Calculated properties

When orthorhombic Ag3Cu3Sc4 (Amm2, No. 38) is calculated with r²SCAN, the density is 6.589 g/cm³, the average nearest-neighbor distance ⟨d_NN⟩ is 2.804 Å, the lattice parameter a is 4.770 Å, the unit cell dimension b is 4.770 Å, the c is 15.38 Å and the average nearest-neighbor distance around Ag (CN = 14) is 3.025 Å.
We ran rev-vdW-DF2 on a (11-20)-oriented trigonal Ga2Zn2MgBa surface (P-3m1, No. 164) (4.4 Å thick film) (remark: doubtful: it includes the strain energy of another functional's geometry) and found that its surface energy is 0.74 J/m².
When tetragonal Nb2Ti3C2N3 (I4/mmm, No. 139) is calculated with PET-OMAD-S (machine-learned potential), the formation enthalpy is -1.31 eV atom⁻¹.
When a (110)-oriented orthorhombic Zn2Ba surface (Imma, No. 74) (4.2 Å thick film) is calculated with PBEsol, the work function is 2.41 eV.
When a (100)-oriented tetragonal Ni8Mo surface (I4/mmm, No. 139) (11.2 Å thick film) is calculated with HISS, the calculated electronic band gap is 0.00 eV.
We ran r²SCAN on LaPtCu4 (P-6m2) and found that its density of states within about 0.4 eV of the Fermi energy is 0.449 states/eV per atom.
We ran SCAN+rVV10 on a (010)-oriented surface of monoclinic indium niobate (InNbO4) (P2/c, No. 13) (11.6 Å thick film) and found that its ionization potential (IP) is 7.30 eV.
We ran PBEsol on monoclinic Ga3AlGe2O10 (Cm, No. 8) (remark: doubtful) and found that its hole eff. mass (directional harmonic avg.) is 1.745 mₑ.
When a (010)-oriented orthorhombic NbW2TiO8 surface (Cmm2, No. 35) (6.9 Å thick film) is calculated with r²SCAN, the average nearest-neighbor distance ⟨d_NN⟩ is 1.908 Å, the film thickness (nucleus to nucleus) is 7.059 Å and the separation of the closest pair of atoms is 1.788 Å.
We ran HSE06 on the Te_I defect in monoclinic Zn3AsBr2I (Pm, No. 6) (1 of 4 replaced) and found that its calculated widest band gap in the vicinity of the Fermi level is 1.867 eV and its calculated occupied-unoccupied gap is 0.000 eV.
When the Se_P defect in tetragonal SnZn2SiP4 (I-4, No. 82) (1 of 16 replaced) is calculated with LDA (remark: doubtful: it includes the strain energy of another functional's geometry), the ΔE_sub is 0.59 eV.
When tetragonal Mn3Nb2Ta (P4/mmm, No. 123) is calculated with r²SCAN, the density of states within about 0.4 eV of the Fermi energy is 0.334 states/eV per atom.
We ran rev-vdW-DF2 on the neutral Cl_Pd defect in monoclinic PdSe6Cl2 (P21/c, No. 14) (supercell size: 36 atoms) (remark: doubtful: the moment doesn't fit the electron count, so bands are partly filled on this k-mesh) and found that its calculated widest band gap in the vicinity of the Fermi level is 0.700 eV and its calculated occupied-unoccupied gap is 0.000 eV.
We ran HSE06 on a slab model of the (110) surface of Al3Pt2Rh (thickness ≈ 8 Å, Ti substituted for the outermost Al) and found that its calculated electronic band gap is 0.00 eV.
We ran HSE06 on the O_F defect in rhombohedral barium hexafluoroplumbate (BaPbF6) (R-3m, No. 166) (doped with 8.33% oxygen) and found that its lattice parameter a is 7.695 Å, its c is 7.714 Å, its average nearest-neighbor distance at the doped site is 2.108 Å and its atomic volume change ΔΩ/Ω_0 is 0.981 %.
When hexagonal SnInTi4 (P-6m2, No. 187) is calculated with r²SCAN, the calculated electronic band gap is 0.00 eV.